Simulation summary

## ScHfBeAl3 (R-3m, no. 166)
PBEsol results
intrinsic resistivity at 300 K: 43.7 micro-ohm cm

## LaIr2 (Fd-3m, no. 227)
r2SCAN results
intrinsic resistivity at 300 K: 53.8 micro-ohm cm

## LaNiAsH (P3m1, no. 156)
r2SCAN results
intrinsic resistivity at 300 K: 26.5 micro-ohm cm

## HfH (P42/mmc, no. 131)
PBEsol results
intrinsic resistivity at 300 K: 23.7 micro-ohm cm

## Ta5Mo2Re (P4mm, no. 99)
PBEsol results
intrinsic resistivity at 300 K: 8.3 micro-ohm cm

## TlTa2Se4 (P-3m1, no. 164)
PBEsol results
intrinsic resistivity at 300 K: 125.2 micro-ohm cm

## LaMgSn (I4/mmm, no. 139)
PBEsol results
intrinsic resistivity at 300 K: 61.4 micro-ohm cm

## NiHg4 (Im-3m)
r2SCAN results
intrinsic resistivity at 300 K: 15.8 micro-ohm cm